Computed values

1. InGaZnO4 (amorphous), Zn atom (bonded to 4 O; to 5 O without the defect; 2.50 Å from the defect) at an O vacancy holding one H (charge -1; as H on metal; the missing O was bonded to 2 Ga and 1 Zn; nearest metals Ga at 1.9 Å, Zn at 2.5 Å, Ga at 2.9 Å, Ga at 3.1 Å and In at 3.6 Å): HSE06 on r2SCAN geometries (remark: such values missed their lab check; a learned potential made the glass; metals trap two of the electrons, and in HSE06 such forms are almost never as stable as charge +1; includes a lasting rearrangement of the glass) ⁶⁷Zn NQCC (C_Q) 22.2 MHz